{"compound": "diamond cubic Si", "space_group": "Fd-3m", "system": "Cd on Si's site, charge -1, spin 1/2, about Cs symmetry", "method": "r²SCAN on HSE06 geometries", "remark": "sensitive to the k-mesh", "net spin on all the Cd atoms [electrons]": 0.11, "net spin on all the Si atoms [electrons]": 0.89}
{"compound": "ligand redistribution ZrCl4(g) + Al(CH3)3(g) → Zr(CH3)Cl3(g) + Al(CH3)2Cl(g)", "method": "collision-limit rate theory on PW6B95-D3(BJ)//ωB97X-D3(BJ)", "remark": "not checked against measurements; no saddle was found, and the real rate may be far lower; a second search found a slower path, over a saddle", "log10 of an upper bound on the rate constant in cm³ molecule⁻¹ s⁻¹ (100 °C, high-pressure limit)": -10.4, "log10 of an upper bound on the rate constant in cm³ molecule⁻¹ s⁻¹ (200 °C, high-pressure limit)": -10.0, "log10 of an upper bound on the rate constant in cm³ molecule⁻¹ s⁻¹ (300 °C, high-pressure limit)": -9.8, "log10 of an upper bound on the rate constant in cm³ molecule⁻¹ s⁻¹ (400 °C, high-pressure limit)": -9.6}
{"compound": "gas-phase dissociation Ta(iPr)Cl4 → Ta(iPr)Cl3 + Cl", "method": "B2GP-PLYP-D3(BJ)//ωB97X-D3(BJ)", "remark": "not checked against measurements", "bond dissociation energy at 0 K [eV]": 3.94}
{"compound": "coherent rutile TiO2/SnO2 multilayer with periodic (100) stacking", "system": "P2/m phase, 3/1 stacking of cation planes, no applied stress, in the undistorted rutile frame", "method": "DFT (LDA)", "remark": "the same calculation in PBEsol on the r2SCAN+rVV10 structure missed its lab check", "optical permittivity along a": 6.24, "optical permittivity along b": 6.41, "optical permittivity along c": 7.64}
{"compound": "180° domain wall on the (11-20) plane in wurtzite AlP", "system": "a-plane (armchair) inversion domain boundary, -3% basal-plane biaxial strain", "method": "LDA on r²SCAN+rVV10 geometries", "remark": "not checked against measurements", "wall energy [mJ/m²]": 299, "barrier for the whole wall to move one step [mJ/m²]": 282.1}
{"compound": "Cl + Sn system (two neutral atoms in free space)", "system": "lowest-energy electronic solution found, vs. two non-interacting atoms", "method": "scalar-relativistic LDA", "remark": "not checked against measurements", "interaction energy (2 Å apart) [eV]": -3.422, "interaction energy (2.2 Å apart) [eV]": -4.541}
{"compound": "self-trapped holes (a peroxide at charge +2) in amorphous In-Ga-Zn oxide (In:Ga:Zn = 1:2:1)", "system": "on atoms within a few Å of an O site at the top of the valence band, originally bonded to Ga at 1.78 Å, Zn at 1.96 Å, In at 2.02 Å, Fermi level at the conduction band minimum, against the perfect film", "method": "DFT-r2SCAN", "remark": "a learned potential made the glass; not checked against measurements, and a related check on crystals missed; one site in one model; includes a lasting rearrangement of the glass", "formation energy (charge +2) [eV]": 2.79}
{"compound": "amorphous SiO2 with 4.1 OH/nm²", "system": "reaction [C2H3O2]* + Ru(tmm)(CO)3 → [C2H3O2]Ru(tmm)(CO)2* + CO (Ru(tmm)(CO)3 = tricarbonyl(trimethylenemethane)ruthenium) at a full inhibitor layer of acetic acid (bound by AcOH + OH* → C2H3O2* + H2O; 3.4 per nm²), in-plane cell area 1.45 nm²", "method": "r²SCAN+rVV10", "remark": "not checked against measurements; one patch of a glass that a learned potential made; the slab has a lower form", "reaction energy (from the separated reactants to the adsorbed products) [eV]": 0.76, "reaction energy (from the separated reactants to the separated products) [eV]": 0.91}
{"compound": "amorphous In-Ga-Zn oxide (In:Ga:Zn = 5:1:6)", "system": "O atom (bonded to 2 In, 1 Ga and 1 Zn; 2.99 Å from the defect) at interstitial H (charge -1; as H on metal; nearest metals Zn at 1.7 Å, Zn at 1.7 Å, Ga at 2.8 Å, Zn at 3.0 Å and In at 3.1 Å)", "method": "DFT-r2SCAN", "remark": "such values missed their lab check; a learned potential made the glass; usually not the lowest form at this charge", "quadrupole coupling C_Q of ¹⁷O [MHz]": 3.16, "field-gradient asymmetry η": 0.73}
{"compound": "β-silicon nitride", "system": "C in an interstitial position (C_i), charge -1, spin 1/2, about Cs symmetry, nucleus: Si with 4 N at 1.73 to 1.74 Å, 4.8 Å from the atom with the most spin, mean of 2 alike", "method": "PBEsol on HSE06 geometries", "net spin on the atom (in its Voronoi cell) [electrons]": 0.002}
{"compound": "gas-phase reaction WHCl3 → WCl2 + HCl", "method": "r²SCAN-D4//PBE0-D3(BJ)", "remark": "not checked against measurements; a ground state's spin is unsure", "reaction enthalpy at 298 K [kJ/mol]": 288.7}
{"compound": "ionizing electron–MoF(NH2) collision producing MoF + NH2⁺ + 2e in the gas phase", "method": "B2GP-PLYP-D3(BJ)//ωB97X-D3(BJ)", "remark": "not checked against measurements", "thermochemical threshold energy at 0 K [eV]": 14.63}